Relaxed structures from a DFT study of an N vacancy near the interface of Si3N4 on the polar faces of GaN

They can include metastable forms and reference structures, such as a clean host or a free molecule. Learned potentials proposed many of the starting structures, and made any amorphous part.

A periodic cell (Ga150H42N291Si100, charge +2, net moment 1 μB), relaxed in HSE06:
583
Lattice="11.0371 11.4701 0 -11.9201 11.4701 0 -0.2932 -0.2245 23.9293" pbc="T T T"
H -4.209 10.277 0.015
N -1.722 12.662 0.418
N -1.284 1.232 0.488
N -0.367 18.061 0.537
N 0.012 6.582 0.596
N -2.295 4.392 0.702
N -2.7 15.845 0.674
N 5.674 16.404 0.74
N -0.917 9.605 0.799
N -7.15 11.067 0.779
N -4.903 13.417 0.81
N 6.598 13.411 0.783
N 3.435 14.132 0.793
N 0.354 14.999 0.826
N -5.758 16.432 0.766
N 1.748 20.305 0.839
N -1.348 21.084 0.796
N 0.781 3.542 0.876
N 3.073 5.756 0.888
N -3.171 7.336 0.929
N -6.199 8.054 0.895
N 5.288 8.06 0.918
N 2.191 8.836 0.865
N 7.457 10.375 0.883
N 4.364 11.138 0.91
N -10.21 11.887 0.863
N 1.301 11.869 0.864
N -8.052 14.166 0.853
N 2.636 17.22 0.859
N -3.577 18.8 0.903
N -4.042 10.383 1.002
Ga -3.156 13.94 1.246
Ga -2.228 10.945 1.316
Ga 9.268 10.944 1.326
Ga 8.327 13.964 1.282
Ga -1.745 19.287 1.347
Ga 0.441 1.661 1.405
Ga 4.774 6.245 1.418
Ga 1.793 7.003 1.383
Ga -1.346 7.817 1.38
Ga 0.862 10.153 1.412
Ga -5.366 11.724 1.449
Ga -0.012 13.111 1.353
Ga -6.2 14.625 1.421
Ga 5.28 14.599 1.411
Ga 2.171 15.528 1.447
Ga -0.936 16.312 1.413
Ga 4.321 17.713 1.419
Ga 1.37 18.479 1.374
Ga 0.427 21.635 1.399
Ga 2.61 4.066 1.487
Ga -0.522 4.843 1.456
Ga -3.643 5.545 1.456
Ga 7.029 8.601 1.519
Ga -7.543 9.319 1.498
Ga 3.943 9.303 1.526
Ga 6.182 11.726 1.471
Ga -8.52 12.352 1.465
Ga 2.94 12.386 1.549
Ga -4.042 17.002 1.459
Ga -4.469 8.601 1.561
N -1.368 7.831 3.329
N -2.246 10.924 3.294
N 9.234 10.923 3.294
N -0.069 13.19 3.328
N -3.105 13.961 3.262
N 8.368 13.963 3.282
N -0.932 16.284 3.33
N -1.796 19.299 3.304
N 0.372 1.726 3.364
N 2.584 3.987 3.423
N -0.505 4.812 3.364
N -3.602 5.533 3.374
N 4.832 6.303 3.388
N 1.702 7.075 3.364
N 7.029 8.606 3.429
N -7.556 9.351 3.413
N 3.925 9.354 3.437
N 0.827 10.109 3.377
N 6.133 11.646 3.404
N -5.373 11.653 3.399
N -8.43 12.405 3.412
N -6.249 14.719 3.374
N 5.229 14.705 3.362
N 2.15 15.45 3.39
N -4.025 17.006 3.374
N 4.385 17.769 3.382
N 1.267 18.543 3.351
N 0.389 21.58 3.369
N -4.468 8.6 3.462
N 3.048 12.412 3.457
Ga 0.818 3.496 4.018
Ga -2.263 4.258 3.996
Ga 3.041 5.795 3.989
Ga -0.043 6.587 4.028
Ga -3.125 7.321 4.02
Ga 2.134 8.846 4.036
Ga -0.941 9.634 3.983
Ga -4.012 10.415 4.006
Ga 7.484 10.402 4.022
Ga -10.219 11.904 4.002
Ga 1.244 11.904 4.011
Ga -1.816 12.693 3.988
Ga 9.664 12.692 4.004
Ga -4.892 13.453 3.958
Ga 6.591 13.45 3.976
Ga -8.002 14.191 4.037
Ga 0.378 14.961 3.99
Ga -2.692 15.723 3.98
Ga -5.801 16.488 4.022
Ga 5.669 16.483 4.021
Ga 2.593 17.259 3.98
Ga -0.479 18.054 4.014
Ga -3.553 18.793 4.009
Ga 1.694 20.318 4.025
Ga -1.372 21.1 3.977
Ga -6.24 8.07 4.058
Ga 5.256 8.069 4.053
Ga -7.12 11.145 4.059
Ga 4.374 11.142 4.066
Ga 3.477 14.203 4.05
N -2.262 4.266 5.941
N -0.947 9.641 5.938
N -1.822 12.689 5.95
N 6.572 13.448 5.937
N -4.906 13.451 5.928
N 0.373 14.974 5.944
N -2.699 15.741 5.929
N 2.581 17.267 5.942
N -3.571 18.809 5.949
N -1.386 21.109 5.936
N -1.38 1.213 5.963
N 0.816 3.502 5.967
N 3.031 5.798 5.951
N -0.062 6.574 5.969
N -3.135 7.334 5.956
N -6.249 8.087 5.988
N 5.242 8.088 5.986
N -9.345 8.867 5.97
N 2.138 8.868 5.979
N -4.02 10.407 5.955
N 7.465 10.403 5.965
N -7.13 11.152 5.999
N 4.358 11.154 6.003
N -10.225 11.919 5.97
N 1.25 11.921 5.971
N -8.01 14.206 5.984
N 3.468 14.211 5.988
N -5.796 16.497 5.961
N 5.676 16.492 5.959
N -0.504 18.046 5.957
Ga 0.387 1.723 6.631
Ga -2.709 2.483 6.593
Ga 2.585 4.018 6.604
Ga -0.495 4.781 6.594
Ga -3.592 5.546 6.564
Ga 4.793 6.294 6.598
Ga 1.718 7.074 6.593
Ga -1.375 7.871 6.597
Ga -4.472 8.619 6.571
Ga 7.014 8.615 6.583
Ga -7.582 9.365 6.609
Ga 3.908 9.362 6.608
Ga -10.665 10.143 6.624
Ga 0.811 10.143 6.622
Ga -2.261 10.908 6.605
Ga 9.225 10.902 6.619
Ga -5.356 11.674 6.594
Ga 6.13 11.669 6.608
Ga -8.467 12.43 6.625
Ga 3.013 12.428 6.619
Ga -0.061 13.199 6.62
Ga -3.153 13.96 6.581
Ga -6.239 14.71 6.593
Ga 5.24 14.706 6.598
Ga 2.136 15.49 6.599
Ga -0.937 16.255 6.586
Ga -4.03 17.02 6.563
Ga 4.343 17.763 6.592
Ga 1.271 18.55 6.591
Ga -1.814 19.341 6.601
N -2.722 2.492 8.543
N -0.49 4.787 8.543
N -3.601 5.564 8.497
N -6.697 6.29 8.538
N 4.788 6.291 8.545
N 1.714 7.082 8.531
N -1.376 7.904 8.543
N -4.486 8.628 8.512
N 6.997 8.629 8.525
N -7.596 9.359 8.547
N 3.899 9.357 8.547
N -3.168 13.975 8.534
N -6.256 14.713 8.545
N 5.226 14.703 8.545
N -0.935 16.269 8.539
N -4.046 17.045 8.502
N 1.264 18.563 8.533
N 0.387 1.726 8.602
N 2.576 4.019 8.56
N -10.667 10.149 8.596
N 0.811 10.152 8.589
N -2.271 10.915 8.563
N 9.214 10.908 8.579
N -5.378 11.667 8.554
N 6.11 11.663 8.566
N -8.478 12.439 8.579
N 3.006 12.436 8.573
N -0.059 13.204 8.59
N 2.129 15.491 8.553
N -1.818 19.377 8.552
Ga -2.277 4.297 9.122
Ga -5.355 5.019 9.14
Ga -0.062 6.601 9.126
Ga -3.149 7.355 9.112
Ga -6.251 8.088 9.124
Ga 5.238 8.08 9.14
Ga -2.723 15.78 9.123
Ga -0.505 18.078 9.143
Ga -3.589 18.83 9.131
Ga -1.392 1.226 9.198
Ga 0.833 3.515 9.239
Ga 3.015 5.799 9.196
Ga -9.352 8.861 9.223
Ga 2.134 8.856 9.192
Ga -4.043 10.4 9.176
Ga 7.444 10.396 9.194
Ga -7.164 11.143 9.168
Ga 4.322 11.142 9.171
Ga -1.843 12.705 9.183
Ga 6.551 13.446 9.193
Ga -4.934 13.451 9.182
Ga -8.025 14.223 9.215
Ga 3.451 14.223 9.203
Ga 0.38 14.993 9.229
Ga -5.796 16.492 9.161
Ga 2.561 17.277 9.184
Ga -0.944 9.68 9.268
Ga -10.215 11.913 9.285
Ga 1.261 11.922 9.264
Ga -1.376 21.147 9.289
N -2.288 4.335 11.045
N -0.078 6.638 11.044
N -3.146 7.379 11.027
N -2.742 15.834 11.048
N -3.59 18.867 11.05
N -1.419 1.245 11.141
N -5.35 4.991 11.086
N 3.002 5.807 11.144
N -6.248 8.063 11.059
N 5.246 8.05 11.079
N 2.142 8.833 11.141
N -4.066 10.399 11.143
N -7.214 11.099 11.105
N 4.278 11.1 11.113
N -1.876 12.732 11.124
N -4.944 13.437 11.149
N -5.792 16.467 11.117
N 2.544 17.288 11.126
N -0.523 18.124 11.068
N 0.823 3.534 11.236
N -9.351 8.842 11.186
N 7.425 10.4 11.166
N 6.542 13.432 11.166
N -8.034 14.235 11.173
N 3.442 14.238 11.162
N 0.363 15.017 11.223
N -0.945 9.75 11.299
N -10.207 11.904 11.273
N 1.271 11.92 11.25
N -1.375 21.217 11.328
Ga -0.528 4.869 11.637
Ga -0.984 16.355 11.648
Ga -2.71 2.564 11.696
Ga -3.618 5.618 11.688
Ga -6.694 6.268 11.657
Ga 4.788 6.262 11.72
Ga -1.401 7.902 11.723
Ga -4.494 8.591 11.683
Ga 6.986 8.6 11.724
Ga -7.564 9.29 11.738
Ga 3.922 9.284 11.716
Ga -5.457 11.631 11.706
Ga 6.034 11.625 11.726
Ga -3.17 14.057 11.681
Ga -4.068 17.117 11.722
Ga 1.659 7.056 11.774
Ga -2.376 11.018 11.841
Ga -8.431 12.443 11.848
Ga 3.049 12.444 11.835
Ga -0.108 13.2 11.822
Ga -6.264 14.697 11.773
Ga 5.216 14.702 11.75
Ga 1.215 18.531 11.818
Ga -1.852 19.381 11.758
Ga 0.348 1.721 11.852
Ga 2.595 4.061 11.923
Ga 0.915 10.111 11.928
Ga 9.124 11.005 11.861
Ga 2.138 15.537 11.882
Ga -10.565 10.116 12.015
H 0.212 1.523 13.397
H 3.403 12.624 13.438
H -0.275 13.033 13.368
N -2.521 2.945 13.548
N -6.491 6.126 13.545
N -5.864 11.462 13.535
H -8.131 12.621 13.455
N -3.065 14.479 13.53
N -0.689 5.193 13.572
N -3.419 5.746 13.601
N 4.996 6.123 13.628
N -1.509 7.796 13.625
N -4.522 8.27 13.57
N 6.954 8.344 13.635
N 5.662 11.452 13.569
N -1.176 16.705 13.584
N -3.881 17.307 13.646
N 1.375 7.145 13.695
N -7.461 8.693 13.739
N 4.043 8.699 13.711
N 0.917 18.617 13.746
N -1.968 19.332 13.672
N 2.934 4.287 13.808
N 1.552 9.847 13.844
N 2.46 15.781 13.76
N -2.964 11.517 13.889
N -6.377 14.611 13.861
N 5.113 14.632 13.852
H -0.028 4.526 13.995
N -9.961 9.83 13.996
N 8.57 11.475 13.973
H -0.506 16.046 14
Si -2.329 4.569 14.062
Si -3.117 7.384 14.111
H -7.25 9.628 14.116
H 4.243 9.641 14.077
H -5.405 14.839 14.093
H 6.077 14.904 14.073
Si -2.826 16.09 14.074
Si -0.228 6.822 14.241
Si -6.02 7.623 14.163
Si 5.474 7.637 14.215
Si -3.564 18.937 14.2
Si 4.061 16.164 14.288
Si -0.703 18.334 14.272
Si 2.358 8.361 14.388
H -2.203 11.046 14.44
H -0.039 14.201 14.4
Si -7.381 16.123 14.361
H 0.434 2.651 14.48
H 9.308 10.975 14.513
Si -6.397 12.794 14.544
Si 5.139 12.822 14.525
Si 1.903 19.822 14.486
Si -4.565 11.193 14.602
Si 6.95 11.188 14.66
Si -3.168 13.224 14.665
Si 8.395 13.195 14.716
Si 0.804 10.662 15.065
N 0.082 14.899 15.138
N 0.537 3.407 15.16
Si 1.708 15.407 15.234
Si 2.156 3.916 15.272
Si -10.634 10.598 15.298
N -4.732 12.853 15.264
N 6.796 12.872 15.269
N 1.057 12.32 15.402
N -0.888 10.745 15.498
N -10.454 12.274 15.567
N -2.274 4.346 15.735
N -2.763 15.846 15.74
N -1.298 22.123 15.738
N -3.072 7.772 15.819
N -1.885 13.367 15.832
N 2.921 14.238 15.783
N -1.404 1.861 15.944
N -5.829 7.647 15.876
N 5.669 7.695 15.938
N -4.912 10.163 15.901
N -7.311 11.921 15.895
N 4.205 12.004 15.903
N -8.59 14.208 15.868
N -3.51 19.372 15.94
N -0.374 6.772 15.999
N 4.196 16.388 16.005
N -0.862 18.27 16.03
N 2.784 8.063 16.076
N 6.597 10.264 16.055
Si -0.589 12.349 16.14
Si -1.359 14.97 16.132
N -7.231 16.286 16.099
Si -0.87 3.488 16.181
Si 2.55 12.678 16.189
N 2.32 19.506 16.18
Si -0.153 0.81 16.333
H -2.468 5.13 16.337
Si -8.933 12.644 16.298
N 1.935 5.266 16.408
Si -4.472 8.566 16.401
H -2.921 16.628 16.36
N 1.496 16.694 16.425
Si 6.98 8.642 16.554
N 1.149 10.02 16.658
Si -1.699 7.549 16.806
H 6.186 13.732 16.755
Si 4.146 14.884 16.81
Si -7.132 7.922 16.884
Si 4.32 7.907 16.906
N -10.243 10.021 16.945
Si -6.239 10.852 16.889
Si 5.2 10.929 16.926
Si -2.147 19.051 16.932
H -5.544 13.496 17.049
Si -7.404 14.792 16.989
Si -0.474 10.245 17.122
Si 0.04 17.213 17.134
Si 3.423 5.368 17.198
Si 0.511 5.801 17.196
Si 2.992 16.852 17.207
Si 2.487 9.324 17.265
Si -0.854 21.672 17.347
N 4.188 9.609 17.401
N 5.502 14.111 17.434
N -7.261 9.566 17.515
N -0.4 4.223 17.633
Si -8.994 9.155 17.602
N -0.877 15.676 17.588
N -1.299 8.946 17.717
N -6.253 13.803 17.721
H -4.592 6.047 17.798
N -0.626 11.837 17.84
N 2.106 12.756 17.845
N -9.345 12.812 17.949
H -5.13 17.594 17.981
N -1.692 20.405 17.984
N -0.249 0.296 18.081
N -2.002 6.465 18.084
N 4.002 6.677 18.103
N -4.413 8.744 18.123
N -5.106 11.566 18.137
H 1.255 12.244 18.067
N -2.527 17.88 18.114
N 3.621 18.151 18.096
N 3.487 3.995 18.224
N 3.179 15.403 18.162
N 6.9 8.853 18.305
N 6.079 11.657 18.393
H -9.835 12.051 18.391
H -3.128 13.586 18.519
N 0.195 18.19 18.566
N 0.679 6.867 18.662
Si -3.474 6.031 18.757
Si -4.134 10.348 18.833
Si 5.563 13.241 18.895
Si 2.396 14.082 18.863
Si -3.983 17.499 18.898
Si -9.249 14.179 18.964
Si -1.859 15.33 19.032
Si -1.38 3.908 19.07
Si 7.082 10.401 19.073
Si -6.019 12.709 19.136
N -2.283 13.658 19.082
N -1.825 2.231 19.252
N -9.365 8.819 19.344
Si -1.548 12.133 19.332
Si -1.289 17.872 19.342
N -3.052 4.502 19.373
Si -0.854 6.564 19.393
Si -1.399 9.291 19.401
N -2.515 10.672 19.387
N -3.535 15.913 19.384
Si -1.105 0.7 19.538
H -2.754 2.263 19.661
Si -4.968 8.115 19.695
Si -1.753 20.681 19.688
Si 4.27 6.083 19.782
N 0.1 9.974 19.841
Si 1.861 10.141 19.808
N 8.898 10.636 19.782
N 3.848 13.426 19.767
Si 3.844 17.754 19.813
N -6.939 11.37 19.948
Si 1.178 18.711 19.939
N 1.286 2.964 19.994
Si 6.466 8.167 19.96
N 3.732 10.5 20.001
N 1.185 14.46 20.031
N -0.886 16.341 20.05
N -0.493 5.012 20.074
N -8.095 13.732 20.132
N -3.956 6.849 20.226
Si 1.592 7.104 20.222
N -6.451 16.274 20.152
N 4.987 16.363 20.175
N 2.157 17.306 20.247
N -6.565 7.904 20.267
N -1.556 7.859 20.295
N 2.367 8.568 20.294
N -4.822 9.739 20.294
N 6.151 14.08 20.269
N -1.873 19.128 20.296
N 2.559 5.687 20.354
N 4.899 7.649 20.353
N -5.485 13.871 20.367
Si -4.775 15.437 20.444
N -4.351 18.4 20.359
Si -4.329 4.251 20.458
N -9.764 11.75 20.524
N 1.713 11.789 20.48
N 6.637 9.786 20.622
Si -9.731 10.027 20.598
H -0.136 10.659 20.566
Si 0.81 16.084 20.604
N -0.447 21.33 20.62
Si 1.125 4.57 20.665
Si 3.382 11.966 20.68
Si 4.566 14.755 20.689
Si -6.677 9.726 20.799
Si -8.131 12.167 20.809
Si -6.981 14.757 20.778
Si 3.936 9.007 20.856
Si 0.723 13.022 21.04
Si 1.17 1.562 21.1
N -0.901 12.379 21.053
H -0.791 22.14 21.147
N -0.44 0.895 21.233
Si -2.759 7.397 21.452
Si 8.091 10.197 21.455
Si -3.041 18.802 21.476
H 0.218 8.204 21.645
N 0.341 18.788 21.584
H -0.214 19.642 21.563
N 0.604 7.27 21.704
N -8.312 9.855 21.678
Si -4.2 10.082 21.897
N -3.519 11.729 22.113
N 8.082 11.8 22.135
N -4.137 4.347 22.199
N -4.514 15.715 22.173
N -3.245 20.315 22.229
N -3.277 8.733 22.323
N 4.083 14.933 22.313
N 0.413 16.23 22.308
N 0.75 4.795 22.361
N -1.965 6.014 22.369
N -5.923 10.135 22.387
H -4.322 12.296 22.402
N 3.671 12.254 22.365
N -7.351 15.054 22.427
N -2.291 17.432 22.357
H -6.171 6.013 22.54
H 5.544 6.066 22.543
N 4.083 9.341 22.505
N -7.827 12.379 22.48
Si -2.076 12.683 22.471
N -1.75 14.455 22.508
Si -1.584 1.302 22.594
N 1.71 2.291 22.567
N -1.338 3.045 22.561
N 1.25 13.668 22.552
Si -0.23 6.168 22.73
H 7.253 12.067 22.667
Si -0.52 17.642 22.657
Si -2.906 15.813 22.833
Si -2.521 4.395 22.87
Si -6.09 16.148 22.949
Si 5.296 16.129 22.93
Si -7.399 10.803 22.964
Si 2.984 13.754 23.017
Si -0.025 14.767 23.039
Si 0.408 3.331 23.092
Si -8.458 13.849 23.067
Si 3.933 10.796 23.166
H -1.279 9.362 23.711
H 1.51 20.08 23.749
H -1.733 20.83 23.705
H -3.504 7.269 23.849
H -6.457 7.888 23.807
H 4.918 7.96 23.833
H 1.987 8.601 23.778
H 7.146 10.046 23.802
H -3.91 18.644 23.82
